When a Hf atom (bonded to 6 O at 1.99 to 2.25 Å; 2.4 Å from the defect's centre; 0.5 Å into the amorphous HfO2 from the interface) at an O vacancy (charge 0; 1.6 Å into the amorphous In3GaZn2O8 from the interface) in a stack of amorphous HfO2 on amorphous In3GaZn2O8 is calculated with r²SCAN ΔSCF on HSE06 geometries (remark: atoms' shifts narrowly missed their lab check; one small model of the interface; the frozen core made Hf's shifts 21% too large in test molecules), the change in the same atom's Hf 4f binding energy on introducing the defect is -0.24 eV. We ran DFT-HSE06 on the P_Si-V_O complex in low quartz (silica) (charge 0, spin 1/2, about C1 symmetry, nucleus: P with 3 O at 1.60 to 1.64 Å, part of the defect, 2.62 Å from the atom with the most spin) and found that its spin-up minus spin-down electron count in the atom's Voronoi cell is 0.284 electrons, its s-orbital spin population in the atom's PAW sphere is 0.076 electrons, its p-projected spin magnetization within the atom's PAW sphere is 0.083 electrons and its d-projected spin magnetization within the atom's PAW sphere is 0.024 electrons. We ran HSE06 + a hydrogenic model with r²SCAN's band mass on Clᵢ in alpha-tin monoxide (P4/nmm) (remark: an unsure finite-size correction; a lower state may be missing; this method missed its lab check) and found that its (0/+1) CTL above the VBM is 0.33 eV and its (0/+1) CTL below the CBM is 0.01 eV. When the gas-phase dissociative electron attachment e⁻ + ZrCpF → ZrCp + F⁻ is calculated with PBE0-D3(BJ)//ωB97X-D3(BJ) (remark: not checked against measurements; a ground state's spin is unsure), the thermochemical onset at 0 K is 3.48 eV. We ran RPBE//rev-vdW-DF2 on the reaction of adsorbed CH₃CH₂OH with adsorbed Cl to give adsorbed CH₃CH₂O and adsorbed HCl on Rh(111) pre-covered with 6.0 Cl atoms per nm² (surface cell area 1.01 nm²) (remark: not checked against measurements) and found that its ΔE of reaction with adsorbates at infinite separation is 1.19 eV. We ran LAK on a stack of monoclinic HfO2(010) between TiN(001) electrodes with 3.7 more O per nm² (the stack's interface 1) (remark: one small model of the interface; the same calculation in HSE06 failed its lab check on electron barriers) and found that its E_F − E_VBM of the oxide is 2.99 eV. When gaseous NbBr2⁻ (anion of: niobium dibromide) is calculated with ωB97M-V//ωB97X-D3(BJ) (remark: a ground state's spin is unsure), the spin degeneracy of the electronic ground state is 5. We ran harmonic transition-state theory on optB88-vdW//rev-vdW-DF2 on the reaction CH3CH(CH3)CH3* → CH3CH(CH2)CH3* + H* on Al-terminated γ-TiAl(110) (remark: the same calculation in rev-vdW-DF2 missed its lab check on barriers) and found that its log10 of the forward rate constant in s⁻¹ at 200 °C is -3.6, its log10 of the forward rate constant in s⁻¹ at 300 °C is -0.9, its log10 of the forward rate constant in s⁻¹ at 400 °C is 1.1 and its reactive sticking coefficient at 300 °C (log10) is -12.6. When Sb-doped polar orthorhombic ZrO₂ (Pca2₁) with Sb on 18.8% of cation sites and charge-compensating vacancies on 4.69% of O sites (stress-free, Zr₂₆Sb₆O₆₁ SQS supercell, one configuration) is calculated with r²SCAN+rVV10 (remark: not checked against measurements), the cell length a is 5.347 Å, the unit-cell parameter b is 5.101 Å and the cell length c is 5.137 Å. We ran DFT-HSE06 on Ni-substituted m-phase HfO₂ (P21/c) with a Ni cation fraction of 6.25% and a compensating O-vacancy fraction of 3.12% (stress-free, Hf₃₀Ni₂O₆₂ SQS supercell, one configuration) (remark: not checked against measurements) and found that its computed band-gap energy (counting any defect levels) is 4.47 eV. We ran ωB97M-V//ωB97X-D3(BJ) on the vapor-phase ligand metathesis of InF₃ with Si₂H₆ giving InHF₂ and SiH₃SiH₂F (remark: not checked against measurements) and found that its enthalpy of reaction at 298 K is -103.5 kJ/mol, its reaction Gibbs free energy (T = 100 °C, p = 1 bar) is -110.9 kJ/mol, its reaction Gibbs free energy (T = 200 °C, p = 1 bar) is -112.9 kJ/mol, its reaction Gibbs free energy (T = 300 °C, p = 1 bar) is -114.9 kJ/mol and its reaction Gibbs free energy (T = 400 °C, p = 1 bar) is -117.0 kJ/mol. When the reaction RuOF(g) + e⁻ → RuF⁻(g) + O(g) is calculated with PBE0-D3(BJ)//ωB97X-D3(BJ) (remark: not checked against measurements; a ground state's spin is unsure), the thermochemical onset at 0 K is 3.64 eV. We ran r²SCAN+rVV10 on (Mg, Zr)-codoped w-AlN with Mg on 4.17% and Zr on 4.17% of cation sites (stress-free, Al₄₄Mg₂Zr₂N₄₈ SQS supercell, one configuration) (remark: not checked against measurements) and found that its cell length a is 3.138 Å and its cell length c is 4.992 Å. We ran RPBE on r²SCAN geometries on Ca substituting for Ru at the I1 intrinsic stacking fault on (0001) in Ru (ruthenium) (P6₃/mmc) (remark: not checked against measurements; the reference site may not be converged) and found that its ΔE_seg (site adjacent to the fault plane, nearest position, negative = segregation favored) is -0.602 eV. We ran HSE06-D3(BJ)//r²SCAN+rVV10 on the reaction Hf(CH3COO)2* + CH3COOH(g) → Hf(CH3COO)3* + H* (on O) at a top Hf atom (originally bonded to 6 O) on uncovered monoclinic HfO₂ (-111) (1.31 nm² surface cell) (remark: not checked against measurements; a state may be metastable) and found that its ligand uptake energy (negative = exothermic) is -1.88 eV. When Al on Si's site in Si2N2O (Cmc21) (net spin 2 μB at charge +1 and 1 μB at charge 0) is calculated with DFT-HSE06 (remark: such energies were too low in their lab check), the E_em^vert (e⁻ capture, initial q = +1) is 5.63 eV and the Franck-Condon photoionization energy for hole release from charge +1 is 0.96 eV.